First-principles data

a-SiO2 (4.1 OH/nm²), reaction O-H* + AlCl3 → O-AlCl2* + HCl, lateral cell area: 1.45 nm²; r²SCAN+rVV10 (remark: one patch of a glass that a learned potential made; the slab has a lower form); r(Al–O) for the bond formed, product structure 1.74 Å
gold (Au) (space group Fm-3m), Ni solute atom at an Au lattice site, coherent TB on (111),; r2SCAN meta-GGA (remark: this method missed its lab check); Δγ per 1% of sites (dilute random solution estimate) 1.2 mJ/m²
bare Cu(111), inhibitor layer of aniline (bound by aniline → C6H6N* + ½ H2), 1.48 nm² cell; rev-vdW-DF2//r²SCAN+rVV10 (remark: r2SCAN+rVV10 missed its lab check on layers' densities and losses); differential adsorption reaction energy per molecule, 4 → 4.7 molecules/nm² (negative = exothermic) 0.21 eV
an extra Pd atom in amorphous Ti37Al27C36, relaxed from the largest voids, mean over sites; PBEsol on r²SCAN geometries (remark: not checked against measurements; a learned potential made the glass); E_sol (ref. bulk Pd) -1.16 eV
amorphous Si36N22C28H54 (SiCN:H, [H] = 39 at.%), reaction Si-CH3 + NH3 → Si-NH2 + CH4 of one molecule with one Si-CH3 bond, one site picked for a low-lying product, d(Si–C) = 1.85 Å, attacked Si bound to 2 N + 2 C, leaving C to 3 H + 1 Si, ∠Si–C–X = 108°, 110°, 114°; r²SCAN+rVV10 (remark: this method missed its lab check on reaction energies; the glass is a bond-switching model); reaction energy ΔE (from the isolated molecule and bare glass, byproduct released as gas, negative if favorable) -1.02 eV
AlOs (space group Pm-3m), N substituting for Al in an off-center position; RPBE (remark: not checked against measurements); formation energy above that of the most favorable N site, at the Os-rich extreme where the formation energy of a native defect falls to zero 1.50 eV; formation energy above that of the most favorable N site, at the Al-rich extreme where the formation energy of a native defect falls to zero 2.48 eV; defect formation energy relative to the lowest-energy N site, with chemical potentials halfway between their extremes 1.99 eV
clean α-Al2O3(0001), N atom (in C2H6N; bonded to 2 C, and to Al of the surface) of reacted Ta(NMe2)5 (split into C8H24N4Ta (on Al and O) and C2H6N (on Al)), 0.73 nm⁻² coverage; PBEsol ΔSCF on r²SCAN+rVV10 geometries (remark: its lab check passed, but had no case like this; other products may be lower); N 1s core-level binding energy (CLBE, from the surface's pre-adsorption vacuum level, aligned to one measured peak) 402.23 eV
bare bixbyite Y2O3(111), reaction Y* + TiCl4(g) → [1 Ti in Y's place, with 1 Cl adsorbed]* + YCl3(g) at a top Y atom (originally bonded to 5 O), 1.94 nm² cell; RPBE//r²SCAN+rVV10 (remark: not checked against measurements); ΔE_rxn of the conversion -1.40 eV
polar orthorhombic (Pca21) HfO2 with Ti on 6.25% of the cation sites, clamped to the polar phase's (111) plane at +1% biaxial strain, in its own lowest orientation, one quasi-random Hf30Ti2O64 cell; HSE06 on r²SCAN+rVV10 geometries (remark: not checked against measurements); top of the occupied states relative to that of the polar orthorhombic Pca2_1 film, anion-aligned 0.00 eV; ΔE_CBM vs polar Pca21 film (anion alignment) 0.00 eV
H_O in low-density a-InGaZnO4 (4.75 g/cm³), E_F − E_CBM = 0, vs. ½O2 and ½H2; HISS (remark: a learned potential made the glass; not checked against measurements; some of its traps are shallow in r2SCAN, and may ionise in a larger cell); std. dev. of formation energy over sites, q = -1 0.55 eV
the reaction cyclo[C(CH2CH3)(SiH2)CHCHCHCH]* → cyclo[C(CH2CH3)(SiH)CHCHCHCH]* + H* on Ni/Si-terminated NiSi(111); harmonic transition-state theory on RPBE//rev-vdW-DF2 (remark: the surface itself rearranges; a lower path, on which other bonds change too, may exist; the barrier may be too low, as DFT didn't follow the whole path); decadic logarithm of the forward rate coefficient in s⁻¹ at 200 °C 9.9; decadic logarithm of the forward rate coefficient in s⁻¹ at 300 °C 10.5; decadic logarithm of the forward rate coefficient in s⁻¹ at 400 °C 10.8; base-10 logarithm of the per-site reverse rate constant in s⁻¹ at 300 °C and unit coverages 1.7
gaseous SiMeI3, name: triiodo(methyl)silane; PBE0-D3(BJ)//ωB97X-D3(BJ) (remark: not checked against measurements); VIE 8.94 eV; adiabatic IE with rearrangement upon ionization 8.85 eV; electron affinity at the fixed neutral geometry 0.30 eV; electron affinity E(optimized neutral) − E(optimized anion) 1.39 eV; vertical detachment energy of the anion 2.46 eV
free pair of neutral lithium and potassium atoms, lowest-energy electronic solution found, vs. two non-interacting atoms; scalar-relativistic CCSD(T) (remark: not checked against measurements); two-body interaction energy at 0.05 Å separation 11633.6 eV; two-body interaction energy at 0.07 Å separation 7421.6 eV; two-body interaction energy at 0.1 Å separation 4421.2 eV; two-body interaction energy at 0.125 Å separation 3125.3 eV; two-body interaction energy at 0.15 Å separation 2327.5 eV; two-body interaction energy at 0.2 Å separation 1433.1 eV
Si(001)-(2×1):Cl at an in-plane strain of −1.5%, reaction GeH4(g) + Cl* → H* + GeH3Cl(g) (exchange with a surface group; the two bonds swap partners) at a surface Si atom, 2.29 nm² slab cell; transition-state theory on r²SCAN+rVV10 (remark: not checked against measurements); log₁₀ of the rate of crossing the barrier from the gas, per free site, in s⁻¹, at p = 1 Torr and T = 400 °C -9.2; log₁₀ of the rate of crossing the barrier from the gas, per free site, in s⁻¹, at p = 1 Torr and T = 600 °C -6.3; log₁₀ of the rate of crossing the barrier from the gas, per free site, in s⁻¹, at p = 1 Torr and T = 800 °C -4.5; log₁₀ of the rate of crossing the barrier from the gas, per free site, in s⁻¹, at p = 1 Torr and T = 1000 °C -3.2
S-covered RuAl(110) at a coverage of 4.0 S atoms/nm², starting from the clean surface, reaction S(g) → S(surface), lateral cell area of 1.00 nm²; RPBE//r²SCAN+rVV10 (remark: r2SCAN+rVV10 missed its lab check; r2SCAN+rVV10's magnetism here may be an artefact); mean ΔE_rxn from zero up to this coverage -4.85 eV
H2O on aminated monoclinic-phase HfO2(001), 3.8 μ₂-NH2 and 3.8 μ₂-OH per nm², molecular adsorption, coverage 0.95 nm⁻²; RPA+rSE@PBEsol//r²SCAN+rVV10 (remark: not checked against measurements; the surface is metastable, as it has a lower form; at best metastable, as a reacted form is lower in r2SCAN+rVV10); adsorption energy E_ads (negative = exothermic) -0.88 eV
an adlayer of CH3C on Si-terminated CoSi2(111), 1.12 nm² cell; r²SCAN+rVV10//rev-vdW-DF2 (remark: not checked against measurements; the surface itself rearranges); average formation energy per adsorbate with respect to CH4 and H2 gases, 3.6 adsorbates/nm² 2.52 eV; average formation energy per adsorbate with respect to CH4 and H2 gases, 5.4 adsorbates/nm² 2.51 eV; average formation energy per adsorbate with respect to CH4 and H2 gases, 6.3 adsorbates/nm² 2.50 eV; average formation energy per adsorbate with respect to CH4 and H2 gases, 7.2 adsorbates/nm² 2.57 eV; average formation energy per adsorbate with respect to CH4 and H2 gases, 8.1 adsorbates/nm² 2.55 eV
amorphous Si3N4 with 4.3 NH2 and 4.3 NH per nm², surface N atom (bonded to 3 Si, and to Hf of the adsorbate; 1.5 Å below the adsorbate-free surface's top heavy atom) beside intact adsorbed HfCl4, coverage 0.86 per nm²; r²SCAN+rVV10 (remark: one small patch, and a learned potential made the glass; the surface is metastable, as it has a lower form); minimum bond distance r_min(N–Si) 1.79 Å; d_max(N–Si) 1.85 Å; N–Hf bond length to the adsorbate 2.32 Å
reaction [CH3][N]1[Si]2[N]([CH3])[C]12[CH3]* → cyclo[C(CH3)N(CH3)SiN(CH3)]* on Ru(10-11); harmonic transition-state theory on r²SCAN+rVV10//rev-vdW-DF2 (remark: the same calculation in rev-vdW-DF2 missed its lab check on barriers; the barrier may be far too high, as the path may not begin at the reactant's lowest pose; further bonds break past the saddle); base-10 logarithm of the reverse reaction rate constant in s⁻¹ at 300 °C 7.9
gaseous Mo(CO)(NH3), name: ammine(carbonyl)molybdenum; ωB97M-V//ωB97X-D3(BJ); ΔE_relax (cation, neutral geometry → cation geometry) -0.38 eV
rhodium aluminide (RhAl) (space group Pm-3m), O_i; LAK + defect scattering theory (remark: not checked against measurements); specific residual resistivity (dilute limit) 14.2 μΩ cm per at.%
SiH2F2/δ-Ni2Si(100) (Ni-terminated, axes b < a < c); rev-vdW-DF2 (remark: this method missed its lab check); E_ads (negative if bound) -1.77 eV; formation energy relative to HF(g), SiH4(g) and H2(g) -4.24 eV
an isolated pair of neutral Li and Lu atoms, lowest electronic state found, spin-unrestricted; scalar-relativistic Hartree-Fock (remark: unlike r2SCAN's); number of unpaired electrons (n_α − n_β) at r = 0.15 Å 6
amorphous In-Ga-Zn-O (In:Ga:Zn = 3:1:2), O atom (bonded to 2 In and 1 Ga at 1.84 to 2.14 Å), defect-free, melt-quenched sample 2; LAK on r²SCAN geometries (remark: such values missed their lab check; a learned potential made the glass); C_Q(¹⁷O) 4.80 MHz
AlIr (space group Pm-3m), V_Al–F complex, F adjacent to 8 Ir and 6 Al, including the cost of creating the Al vacancy, relative to gas-phase F2 and pure aluminum; RPBE on rescaled r²SCAN geometries (remark: not checked against measurements; the real crystal is probably full of vacancies, unlike this ideal one); heat of solution without zero-point correction 1.52 eV; heat of solution with the ZPE correction calculated in r2SCAN 1.53 eV
clean (-111) face of ZrO2 in the monoclinic phase, C atom (in C6H18HfN3; bonded to 3 H and N; one of 6 alike) of the adsorbed product of the step Hf(NMe2)4 → Hf(NMe2)3* + NMe2*, 0.75 nm⁻² coverage; HSE06 ΔSCF on r²SCAN+rVV10 geometries (remark: its lab check passed, but had no case like this; the product may have lower forms); C 1s core-level binding energy (CLBE, from the surface's pre-adsorption vacuum level, aligned to one measured peak) 290.80 eV
AlH2(N(CH3)2) adsorbed on Al-terminated γ-TiAl(110); optB88-vdW//rev-vdW-DF2 (remark: the same calculation in rev-vdW-DF2 missed its lab check on binding energies); ΔG of adsorption at 200 °C and a pressure of 10 Pa, harmonic adsorbate model -0.86 eV; ΔG of adsorption at 300 °C and a pressure of 10 Pa, harmonic adsorbate model -0.58 eV; ΔG of adsorption at 400 °C and a pressure of 10 Pa, harmonic adsorbate model -0.30 eV
amorphous In-Ga-Zn-O (In:Ga:Zn = 4:2:3), In atom (bonded to 6 O; 3.24 Å from the defect) at interstitial H (charge -1; as H on metal; nearest metals Zn at 1.6 Å, Zn at 2.0 Å, Ga at 2.5 Å, In at 3.2 Å and In at 3.2 Å); HSE06 on r²SCAN geometries (remark: such values missed their lab check, which had only other elements; a learned potential made the glass; usually not the lowest form at this charge); C_Q(¹¹⁵In) 114 MHz
gaseous SiCl3(Me-amd), name: trichloro(N,N'-dimethylacetamidinato)silane; ωB97X-D3(BJ); shortest distance from the central silicon atom to a ligand chlorine atom 2.068 Å; longest centre–ligand distance r_max(Si–Cl) 2.111 Å; shortest distance from the central silicon atom to a ligand nitrogen atom 1.794 Å; longest centre–ligand distance r_max(Si–N) 1.962 Å; minimum bond angle θ(Cl–Si–Cl) 97 degrees; maximum Cl-Si-Cl angle 115 degrees
trifluoroacetylacetone (enol) adsorbed on TiN(111), with a full layer of NH in the places of the next N, molecular adsorption, coverage 1.08 nm⁻²; r²SCAN+rVV10 (remark: an idealized termination); surface preparation energy (distortion to the adsorption geometry) 0.03 eV; deformation energy of the adsorbate 0.03 eV; interaction energy between the deformed adsorbate and the deformed surface -0.73 eV; nonlocal dispersion component of E_ads -0.45 eV
Zn(N(CH3)2)(C2H5) adsorbed on W(110); rev-vdW-DF2 (remark: some starts fell apart, so it may be short-lived); minimum adsorbate–surface Zn–W distance 2.63 Å; minimum adsorbate–surface N–W distance 2.13 Å; length of the Zn–C bond in the adsorbed state 1.99 Å; d_C–C of the adsorbed species 1.53 Å; length of the Zn–N bond in the adsorbed state 2.11 Å; length of the C–N bond in the adsorbed state 1.47 Å
near-interface carbon interstitial in SiO2/4H-SiC(11-20), 0.9 Å into the amorphous SiO2 from interface 1, bonded to 1 C + 1 O at charge +2, bonded to 1 O at charge -2; HSE06 hybrid DFT (remark: one site in one model; a metastable level; includes a wider rearrangement of the stack; this method missed its lab check; includes rebonding); optical charge-transition level from charge +2 to +1, relative to the 4H-SiC VBM 2.75 eV; relaxation energy after the vertical transition from charge +2 to +1 1.88 eV; offset ΔQ of the potential energy minima in the configuration coordinate diagram, +2/+1 6.3 amu^½ Å